Calculations on Sc3AlO6 (Cmc21, orthorhombic) with r2SCAN meta-GGA yield a shear modulus of elasticity of 76 GPa and a modulus of elasticity in tension of 199 GPa.
With vdW-DF-cx, we obtain for ThBiSb (P4/nmm, tetragonal) an E_f of -0.67 eV per atom.
Calculations on CaCu2S2 (P-3m1) with r²SCAN+rVV10 yield a highest principal lattice thermal conductivity (LTC) at 300 K from an r2SCAN phonon BTE calculation of 1.90 W/(m·K).
Calculations on Zn4O3S (I-42m) with r2SCAN meta-GGA yield an incompressibility of 126 GPa.
With HSE06+D3, we obtain for CuZn2AlTe4 (I-42m) a magnetic moment per atom of 0.00 μ_B/atom.
With r2SCAN meta-GGA, we obtain for a (010) slab of Pr6N5 (C2/m, monoclinic) a WF of 2.39 eV.
Calculations on G-phase Ti6Ni7Al16 with r2SCAN meta-GGA yield an E_f of -0.60 eV per atom.
Calculations on NaDyPb6 (P4/mmm, tetragonal) with Meep, on r²SCAN yield a wire-grid polarizer extinction ratio at 365 nm of 23.4 dB and a transmittance of the wire-grid polariser at a wavelength of 365 nm of 71 %.
With r2SCAN meta-GGA, we obtain for a (110) slab of Au2Cd3 (I4/mmm, tetragonal) a surface energy γ of 0.54 J m⁻².
Calculations on Y3GeSe2 (Immm, orthorhombic) with r2SCAN meta-GGA yield a volume per atom of 24.6 Å^3/atom.
With an independent-particle absorption spectrum (r²SCAN, shifted to HSE06's gap), we obtain for Hf2ZrN4 (Cmcm, orthorhombic) a calculated absorption onset relative to the band gap of 0.81 eV, a 589 nm birefringence of 0.823 and a refractive index at a wavelength of 589 nm of 3.42.
With Boltzmann equation in PBEsol, we obtain for rock-salt MgSe (Fm-3m) (temperature: 300) a directionally averaged lattice thermal conductivity κl at 300 K from the phonon BTE with PBEsol force constants of 10.97 W/(m·K), a PBEsol Boltzmann-transport lattice thermal conductivity κl along the lowest-κ direction at 300 K of 10.97 W/(m·K), a ratio of κph in the most conductive direction to that in the least conductive (300 K, Boltzmann equation, PBEsol) of 1.00, a phonon ⟨Γ/ω⟩ at 300 K (PBEsol, BTE) of 3.25 % and a relative contribution of phonon coherences to the lattice thermal conductivity at 300 K (BTE, PBEsol) of 1.00 %.